DFT results

LaY5N6 (C2/m), Sr substituting for Y (site 2 of 3), 1 in 20 by PET-MAD-S 1.6 (machine-learned potential) → energy of substitution 2.5 eV
TlLaI, strontium replacing lanthanum in a sheet, 1/8 substitution by r2SCAN+D3(BJ) (remark: doubtful: it includes the strain energy of another functional's geometry) → energy of substitution 0.2 eV
CV$_2$ (P$\bar{3}$m1, trigonal), fluorine replacing carbon, 1/9 substitution by HSE06 → energy of substitution 0.7 eV
wolframite-type magnesium tungstate, arsenic replacing oxygen (next to 1 W), 1/16 substitution by MS0 (remark: doubtful: it includes the strain energy of another functional's geometry) → energy of substitution 7.4 eV
AuPt$_6$Cr (P4/mmm, tetragonal), nickel replacing gold, 1/4 substitution by PBEsol → energy of substitution -0.2 eV
Ga2AlNP2 (Cm), In substituting for Ga (site 1 of 4), 1 in 12 by r2SCAN+SOC → energy of substitution 0.2 eV
Sn$_2$PtFeNb$_2$ (Fdd2, orthorhombic), thallium replacing tin, 1/8 substitution by r2SCAN (remark: doubtful) → energy of substitution 1.6 eV
Tl$_3$PO$_4$ (thallium(I) phosphate) (P6$_3$, hexagonal), antimony replacing phosphorus, 1/4 substitution by HSE06 (remark: doubtful: it includes the strain energy of another functional's geometry) → energy of substitution 5.4 eV
Mo$_2$Ta$_3$ (R$\bar{3}$m, rhombohedral), vanadium replacing tantalum (next to 7 Mo and 7 Ta), 1/21 substitution by r2SCAN+D3(BJ)-ATM → energy of substitution 0.2 eV
MnZnGa2 (P4/mmm), Cu substituting for Zn, 1 in 8 by PET-OMat-S (machine-learned potential) → energy of substitution -0.3 eV
GaLa$_3$ (P6$_3$/mmc, hexagonal), silicon replacing gallium, 1/6 substitution by r2SCAN+SOC → energy of substitution -0.2 eV
Sn4S3Se3Te2 (Pm), P substituting for S (site 3 of 3), 1 in 6 by r2SCAN+rVV10 → energy of substitution 1.4 eV
In$_2$AuNi$_2$ (P4/mbm, tetragonal), mercury replacing indium, 1/12 substitution by TM (remark: doubtful: it includes the strain energy of another functional's geometry) → energy of substitution 0.8 eV
VHfS$_4$ (P$\bar{3}$m1, trigonal), indium replacing vanadium, 1/6 substitution by rVV10 → energy of substitution 1.6 eV
Cu3Nb2O8 (P-1), W substituting for Nb, 1 in 4 by PBEsol (remark: not the ground state) → energy of substitution 1.0 eV
2H-NbS2 (P63/mmc), Cl substituting for S, 1 in 16 by HSE06+D3(BJ) (remark: doubtful: it includes the strain energy of another functional's geometry) → energy of substitution -0.9 eV